First-principles data

crystal  system  theory  remark  result
amorphous Si3N4 with 4.3 NH2 and 4.3 NH per nm²  (dimethylamino)dimethyl(octyl)silane adsorbed, 2.33 nm² cell  r2SCAN+rVV10  one patch of a glass that a learned potential made; the slab has a lower form  dipole moment change per cell upon adsorption (positive end outward = positive) -0.01 e Å; ΔE_ZPE of adsorption 0.05 eV; entropy change on adsorption (harmonic approximation, 250 °C, 1 bar) -233 J/(mol K)
clean Ru(0001) surface  tetrakis(dimethylamido)hafnium adsorbed, simulation cell cross-section 1.01 nm²  r2SCAN+rVV10  crowded by its periodic images  dipole moment change per cell upon adsorption (positive end outward = positive) 1.05 e Å; Φ(with adsorbate) − Φ(without adsorbate) -1.93 eV; ΔE_ZPE of adsorption 0.03 eV; entropy change on adsorption (harmonic approximation, 250 °C, 1 bar) -302 J/(mol K)
clean W(110) surface  H2O adsorbed on a full inhibitor layer of methanesulfonic acid (bound by MeSO3H → CH3SO3* + ½ H2; 6.1 per nm²), simulation cell cross-section 1.48 nm²  r2SCAN+rVV10  includes a rearrangement of the surface  dipole moment change per cell upon adsorption (positive end outward = positive) -0.34 e Å; Φ(with adsorbate) − Φ(without adsorbate) 0.42 eV; ΔE_ZPE of adsorption 0.10 eV; entropy change on adsorption (harmonic approximation, 250 °C, 1 bar) -154 J/(mol K)
amorphous HfO₂ with 6.7×10¹⁴ OH/cm²  bis(cyclopentadienyl)ruthenium adsorbed, simulation cell cross-section 1.19 nm²  r2SCAN+rVV10  one patch of a glass that a learned potential made  dipole moment change per cell upon adsorption (positive end outward = positive) 0.05 e Å; ΔE_ZPE of adsorption 0.03 eV; entropy change on adsorption (harmonic approximation, 250 °C, 1 bar) -159 J/(mol K)
AlN(0001), with NH2 on three in four of the top Al atoms and NH3 on the rest  bis(ethylbenzene)molybdenum adsorbed, 1.00 nm² cell  r2SCAN+rVV10  the polar slab has an unscreened field  dipole moment change per cell upon adsorption (positive end outward = positive) -0.03 e Å; ΔE_ZPE of adsorption 0.01 eV; entropy change on adsorption (harmonic approximation, 250 °C, 1 bar) -191 J/(mol K)
amorphous Ta₂O₅ with 4.7×10¹⁴ OH/cm²  H2O adsorbed on a full inhibitor layer of trimethoxy(propyl)silane (bound by Si(nPr)(OMe)3 + H* → SiC5H13O2* + CH4O; 1.6 per nm²), simulation cell cross-section 1.27 nm²  r2SCAN+rVV10  one patch of a glass that a learned potential made; the slab has a lower form  dipole moment change per cell upon adsorption (positive end outward = positive) 0.09 e Å; ΔE_ZPE of adsorption 0.09 eV; entropy change on adsorption (harmonic approximation, 250 °C, 1 bar) -133 J/(mol K)
amorphous SiO2 with 4.1 OH per nm²  1,2-ethanedithiol adsorbed, 1.45 nm² cell  r2SCAN+rVV10  one patch of a glass that a learned potential made; the slab has a lower form  dipole moment change per cell upon adsorption (positive end outward = positive) -0.28 e Å; ΔE_ZPE of adsorption 0.03 eV; entropy change on adsorption (harmonic approximation, 250 °C, 1 bar) -160 J/(mol K)
amorphous Si2N2O with 1.7 NH2, 3.4 OH and 3.4 NH per nm²  SiHCl3 adsorbed, 1.18 nm² cell  r2SCAN+rVV10  includes a surface proton's move; one patch of a glass that a learned potential made; the slab has a lower form  dipole moment change per cell upon adsorption (positive end outward = positive) -0.77 e Å; ΔE_ZPE of adsorption 0.08 eV; entropy change on adsorption (harmonic approximation, 250 °C, 1 bar) -194 J/(mol K)
Mo(110)-(2×1)-O (0.5 ML, threefold hollow sites)  (dimethylamino)trimethylsilane adsorbed, simulation cell cross-section 1.12 nm²  r2SCAN+rVV10  -  dipole moment change per cell upon adsorption (positive end outward = positive) 0.61 e Å; Φ(with adsorbate) − Φ(without adsorbate) -0.98 eV; ΔE_ZPE of adsorption 0.07 eV; entropy change on adsorption (harmonic approximation, 250 °C, 1 bar) -211 J/(mol K)
clean Cu(111) surface  dicarbonyl(methylcyclopentadienyl)(nitrosyl)molybdenum adsorbed, simulation cell cross-section 0.88 nm²  r2SCAN+rVV10  -  dipole moment change per cell upon adsorption (positive end outward = positive) 0.60 e Å; Φ(with adsorbate) − Φ(without adsorbate) -1.22 eV; ΔE_ZPE of adsorption -0.04 eV; entropy change on adsorption (harmonic approximation, 250 °C, 1 bar) -199 J/(mol K)
amorphous Al₂O₃ (OH density 7.2 nm⁻²) bearing the surface product of Mo(C₆H₆)₂ → Mo(C₆H₆)* + C₆H₆  H2 adsorbed, simulation cell cross-section 1.11 nm²  r2SCAN+rVV10  one patch of a glass that a learned potential made; the precursor's own reaction is doubtful; the slab has a lower form  dipole moment change per cell upon adsorption (positive end outward = positive) 0.01 e Å; ΔE_ZPE of adsorption 0.16 eV; entropy change on adsorption (harmonic approximation, 250 °C, 1 bar) -125 J/(mol K)
amorphous TiO₂ with 4.1×10¹⁴ OH/cm²  bis(dimethylamino)dimethylsilane adsorbed, simulation cell cross-section 1.46 nm²  r2SCAN+rVV10  one patch of a glass that a learned potential made  dipole moment change per cell upon adsorption (positive end outward = positive) 0.98 e Å; ΔE_ZPE of adsorption 0.14 eV; entropy change on adsorption (harmonic approximation, 250 °C, 1 bar) -242 J/(mol K)
clean Pt(111) surface  tetrakis(dimethylamido)molybdenum adsorbed, simulation cell cross-section 1.07 nm²  r2SCAN+rVV10  -  dipole moment change per cell upon adsorption (positive end outward = positive) 1.43 e Å; Φ(with adsorbate) − Φ(without adsorbate) -2.43 eV; ΔE_ZPE of adsorption 0.15 eV; entropy change on adsorption (harmonic approximation, 250 °C, 1 bar) -291 J/(mol K)
amorphous MoO₃ with 4.1 × 10¹⁴ OH/cm² (model of Mo native oxide)  ethanol adsorbed, simulation cell cross-section 1.46 nm²  r2SCAN+rVV10  one patch of a glass that a learned potential made  dipole moment change per cell upon adsorption (positive end outward = positive) 0.43 e Å; ΔE_ZPE of adsorption 0.07 eV; entropy change on adsorption (harmonic approximation, 250 °C, 1 bar) -168 J/(mol K)
bare (100) face of TiN  p-toluidine adsorbed, simulation cell cross-section 1.16 nm²  r2SCAN+rVV10  -  dipole moment change per cell upon adsorption (positive end outward = positive) 0.32 e Å; Φ(with adsorbate) − Φ(without adsorbate) -0.51 eV; ΔE_ZPE of adsorption 0.04 eV; entropy change on adsorption (harmonic approximation, 250 °C, 1 bar) -197 J/(mol K)
amorphous WO₃ with 4.1 OH/nm² (model of the native oxide on W)  acetylacetone (enol) adsorbed, simulation cell cross-section 1.46 nm²  r2SCAN+rVV10  one patch of a glass that a learned potential made  dipole moment change per cell upon adsorption (positive end outward = positive) 0.56 e Å; ΔE_ZPE of adsorption 0.09 eV; entropy change on adsorption (harmonic approximation, 250 °C, 1 bar) -202 J/(mol K)